Simulation summary

When a neutral Te-site vacancy (VTe) (next to 1 Mg and 3 Zn) in MgZn₂Te₃ in P3m1, trigonal (24-atom cell, from the pure elements) is calculated with GGA-PBEsol, the formation energy is 3.17 eV.

We ran TPSS on a neutral H interstitial defect (Hᵢ) in SnSi₃O₈ in Cmmm, orthorhombic (24-atom cell, from the pure elements) (remark: doubtful: it includes the strain energy of another functional's geometry) and found that its formation energy is 3.45 eV.